According to HSE06 hybrid DFT, AgScTe2 (P3m1) has an E_f of -1.0 eV/atom.